DFT results

r2SCAN meta-GGA predicts that CaY2Ir2GeSi2 in Cmcm has a density of 7.78 g/cm³, an energy above competing phases of 43 meV/atom, a cohesive energy of 5.74 eV/atom and a states at Fermi level of 0.45 per eV per atom.
r2SCAN+rVV10 predicts that AlNaSiTeSe$_2$S in P1 has a volume of 28 Å³/atom.
r2SCAN meta-GGA predicts that Ga$_3$ScO$_6$ in R$\bar{3}$ has a volume of 10 Å³/atom.
r2SCAN+rVV10 gives TiZrBa$_2$S$_6$ in P2$_1$/c a volume of 23 Å³/atom.
HSE06+D3 predicts that Li$_2$GeI$_2$Br$_2$ in R$\bar{3}$m has a volume of 28 Å³/atom.
r2SCAN+rVV10 predicts that dicalcium nitride in Fd$\bar{3}$m has a density of 2.29 g/cm³, an energy above competing phases of 14 meV/atom, a cohesive energy of 3.99 eV/atom and a states at Fermi level of 0.06 per eV per atom.
r2SCAN+rVV10 gives a (122)-oriented Be$_{10}$Cd$_9$PbTe$_{20}$ surface in I$\bar{4}$ a surface energy of 0.4 J/m2.
RPBE predicts that a (001)-oriented AcBaSiO$_3$N surface in Pnma has an adsorption energy of H by RPBE of 0.55 eV.
r2SCAN+U, scaled to measurement predicts that MgLaSrSbO$_6$ in P2$_1$ has an energy of Mn²⁺'s emission from r2SCAN+U of 1.88 eV.
r2SCAN meta-GGA predicts that Ga$_4$Zr in Cmmm has a density of 7.15 g/cm³, an energy above competing phases of 100 meV/atom, a cohesive energy of 3.73 eV/atom and a states at Fermi level of 0.42 per eV per atom.
r2SCAN+rVV10 predicts that a (0001)-oriented Ge$_4$As$_2$Te$_7$ surface in R$\bar{3}$m has an ionization potential of 4.5 eV.
r2SCAN meta-GGA predicts that V3Re3OsGe in R-3m has a formation energy of -0.2 eV/atom.